Formula; Case; Functional; Remark; ΔE_rxn (separated products) [eV]; Reaction energy to the adsorbed products, before desorption [eV]; Energy required to desorb the gaseous product [eV]
GaN(10-10) fully covered by NH2 on the top Ga sites and H on the top N sites, one per site; "reaction N-H* + N-GaMe2* → (N)2GaMe* + CH4 (later ligand exchange; following N-H* + GaMe3 → N-GaMe2* + CH4; the grafted Ga is bonded to one N and one NH2 of the surface), 0.99 nm² supercell"; ωB97M-V//r²SCAN+rVV10; "not checked against measurements; other bonds change too"; 0.76; 0.60; 0.16